Si4SeS (space group P-1); rev-vdW-DF2 (remark: doubtful: it relaxed to a cell whose proportions differ from the given one's by over 8%); atomic volume 22 Å³/atom
BaZnOS (space group Pca21), (100) surface, 12.5 Å film; vdW-DF3-opt1; valence band maximum below the vacuum level 4.5 eV
HfIrGa5 (space group P4/mmm, no. 123), Ga_Ir (q = 0), 28-atom cell; DFT (LDA); mean density of states in a window of roughly ±0.4 eV centred on EF 0.343 states/eV per atom
Cu2HfS3(010) surface (space group P21/m, no. 11), 5.5 Å film; DFT-r2SCAN; average distance from each atom to its closest neighbor 2.266 Å; distance between the top and bottom atomic planes of the slab 4.311 Å; minimum interatomic distance 2.196 Å
CsCu3O2 (space group P-3m1, no. 164), Mn_Cu, 1 in 18; DFT-PBEsol; substitution energy 0.3 eV
TaMoO4 (space group Cmmm, no. 65); DFT-HSE06; calculated band gap 0.0 eV
Hf3S5Te (space group P3m1, no. 156), Sb_Te, 1 in 4; r2SCAN+SOC (remark: doubtful: it includes the strain energy of another functional's geometry); substitution energy 1.3 eV
Ba2SrRuO6 (space group I4/m, no. 87), P_O (6-fold site), 1 in 24; SevenNet-0 (machine-learned potential) (remark: not the ground state); substitution energy 4.2 eV
Zr4BTe4 (space group C2/m); PET-OMAD-S (machine-learned potential) (remark: without LO-TO splitting); highest optical phonon frequency at Γ 567 cm^-1
foordite tin niobate(001) surface, 11.1 Å film; PET-OMAD-S (machine-learned potential); specific surface energy 0.7 J/m²
α-pentatantalum trisilicide (space group I4/mcm, no. 140), Sn_Ta (11-fold site), 5% Sn; SOGGA; mean density of states in a window of roughly ±0.4 eV centred on EF 0.390 states/eV per atom
Sb4SSeTe4 (space group Cm, no. 8), 2D slab, 1 layer; rev-vdW-DF2 (remark: doubtful); electron affinity (EA) 4.3 eV
CoPt3Cu3 (space group R3m), (11-20) surface, 5.3 Å film; DFT-PBEsol; WF 5.0 eV
YInBi2 (space group P4/mmm, no. 123); DFT-PBEsol (remark: without LO-TO splitting); highest optical phonon frequency at Γ 136 cm^-1
LaIrZn11 (space group P-1, no. 2); HSE12; mean density of states in a window of roughly ±0.4 eV centred on EF 0.259 states/eV per atom
Ba4MgZn3Ge4 (space group Imm2); r2SCAN+D3(BJ)-ATM (remark: doubtful: it includes the strain energy of another functional's geometry); alloy formation enthalpy from the P63/mmc parent compounds BaZnGe and BaMgGe 12.99 meV atom⁻¹